First-principles data

amorphous SiO2 surface with 4.1 OH groups per square nanometer, reaction O-H* + O-Nb(NtBu)(NEt2)2* → (O)2Nb(NtBu)(NEt2)* + HNEt2 (later ligand exchange; following O-H* + Nb(NtBu)(NEt2)3 → O-Nb(NtBu)(NEt2)2* + HNEt2; the grafted Nb is bonded to one O of the surface), 1.45 nm² surface cell by rev-vdW-DF2//r2SCAN+rVV10 (remark: r2SCAN+rVV10 missed its lab check on barriers; may be largely strain; one patch of a glass that a learned potential made) → activation barrier (from the start of the path) 0.28 eV, reverse barrier (from the adsorbed products) 0.58 eV, overall barrier (largest rise from any state to a later one, desorption included) 0.56 eV
otherwise clean 2×1 surface of fully strained Si0.5Ge0.5(001) on Si, in-plane strain −2.0%, reaction SbH* → Sb* + H* (decomposition of an adsorbed fragment; the group's H moves to a surface Ge atom that is bonded to its site) bridging neighbouring atoms of two dimers in one row (Si and Si), surface cell area 2.36 nm² by RPBE//r2SCAN+rVV10 (remark: r2SCAN+rVV10 missed its lab check on barriers; one random arrangement of the alloy; the reference surface relaxed to a lower form) → activation barrier 0.65 eV, reverse barrier 0.57 eV
bare (110)-oriented In0.5Ga0.5As substrate, etch step CH3F(g) → CH3 (on 1 As) + F (on 1 Ga) (CH3F breaking its C-F bond), 1.46 nm² supercell by rev-vdW-DF2//r2SCAN+rVV10 (remark: not checked against measurements; the alloy is an ordered stand-in) → activation barrier (from the adsorbed state) 0.64 eV, transition-state energy (relative to the separated reactants) 0.28 eV, reverse barrier 1.64 eV
Na2Si2O5 glass, reaction Na-O + NH3 → Na-NH2 + H-O of one molecule with one Na-O bond, reaction at the bond whose TS lies lowest of those examined by rev-vdW-DF2 on r2SCAN+rVV10 geometries (remark: barely checked against measurements; a learned potential made the glass; probably about 0.2 eV too low, to judge by coupled cluster on molecules; the search is unsure in glasses with a metal) → activation barrier (from the molecule's lowest state beside the bond) 1.06 eV
otherwise clean GaN(10-10), reaction SiH2Cl2(g) + NH2* → NH(SiH2Cl)* + HCl(g) (exchange with a surface group; the two bonds swap partners) at a surface Ga atom, a neighbouring N bears H, 1.32 nm² cell by rev-vdW-DF2//r2SCAN+rVV10 (remark: not checked against measurements; a barrierless path may exist; a lower path may exist) → activation barrier (from an intermediate) 1.49 eV, transition-state energy (relative to the separated reactants) -0.52 eV, reverse barrier (from an intermediate) 1.12 eV, overall barrier (largest rise from any state to a later one, desorption included) 1.66 eV
Si(110), with one H on each top Si atom, etch step (*Si)(*SiH)2SiH + NF2(g) → (*Si)(*SiH)2Si• + NHF2(g) (NF2• taking H), 1.25 nm² cell by HSE06-D3(BJ)//r2SCAN+rVV10 with a CCSD(T) cluster correction (remark: this method missed its lab check on barriers; semilocal DFT tends to lower or remove radicals' barriers) → activation barrier (from the adsorbed state) 0.70 eV, transition-state energy (relative to the separated reactants) 0.60 eV, reverse barrier (from the adsorbed products) 0.65 eV, overall barrier (largest rise from any state to a later one, desorption included) 0.70 eV
β-Si3N4(0001) with 6.0 × 10^14 cm⁻² NH2 and 6.0 × 10^14 cm⁻² NH, etch step (*N)SiF3 + HF(g) + HF(g) → *NH + HF(g) + SiF4(g) (HF breaking the last Si-N back bond, with a second HF as the proton's relay; once the site has reacted with 2 HF; the site also has a dative bond), surface unit cell of 1.50 nm² by HSE06-D3(BJ)//r2SCAN+rVV10 (remark: r2SCAN+rVV10 missed its lab check on barriers; a higher saddle may lie on the way; a lower path may exist; other bonds change too; the reference surface relaxed to a lower form; the saddle covers only a later part of the step) → activation barrier (from the adsorbed state) 2.16 eV
Ge(110), with one H on each top Ge atom, etch step (*Ge)(*GeH)2GeF + HF(g) + H2O(g) → (*GeH)2GeF2 + *GeH + H2O(g) (HF breaking the Ge-Ge back bond, with H2O as the proton's relay), 1.36 nm² cell by HSE06-D3(BJ)//r2SCAN+rVV10 (remark: r2SCAN+rVV10 missed its lab check on barriers; a higher saddle may lie on the way; a lower path may exist) → activation barrier (from the adsorbed state) 1.97 eV, transition-state energy (relative to the separated reactants) 1.08 eV, reverse barrier (from the adsorbed products) 1.00 eV
otherwise H-terminated 4H-SiC(11-20), reaction GeH4(g) → GeH3* + H* (dissociative adsorption; GeH3 goes to the C atom and H to the Si atom) at two bonded surface atoms (bare Si and bare C), 1.07 nm² surface cell by rev-vdW-DF2//r2SCAN+rVV10 (remark: r2SCAN+rVV10 missed its lab check on barriers) → activation barrier (from the adsorbed state) 0.27 eV, transition-state energy (relative to the separated reactants) -0.10 eV, reverse barrier 2.26 eV, overall barrier (largest rise from any state to a later one) 0.27 eV
GeSe2 glass, reaction Se-Se + HBr → Se-Br + H-Se of one molecule with one Se-Se bond, reaction at the bond whose TS lies lowest of those examined by rev-vdW-DF2 on r2SCAN+rVV10 geometries (remark: barely checked against measurements; a learned potential made the glass; probably about 0.2 eV too low, to judge by coupled cluster on molecules) → activation barrier (from the molecule's lowest state beside the bond) 1.05 eV
clean GaAs(001)-c(4×4)β, reaction As(CH3)3(g) → As(CH3)2* + CH3* (dissociative adsorption) at the two atoms of one dimer (bare As and bare As), the dimer is the middle one of its block, 1.28 nm² cell by r2SCAN+rVV10 (remark: this method missed its lab check on barriers; the saddle covers only part of the step; the saddle may be that of another motion) → activation barrier (from the adsorbed state) 2.63 eV, transition-state energy (relative to the separated reactants) 2.07 eV
InGaZnO4 glass, reaction Ga-O + NH3 → Ga-NH2 + H-O of one molecule with one Ga-O bond, for cleavage of one typical Ga–O bond of length 1.84 Å, Ga center bound to 4 O, departing O bound to 2 Ga and 1 Zn, angles at O of 115° and 122° to the bond by r2SCAN on r2SCAN+rVV10 geometries (remark: barely checked against measurements; a learned potential made the glass; other bonds change too; probably about 0.2 eV too low, to judge by coupled cluster on molecules; the search is unsure in glasses with a metal; includes the molecule's move from another atom, where it may react more easily; the attacked bond doesn't fully break) → activation barrier (from the molecule's lowest state beside the bond) 0.95 eV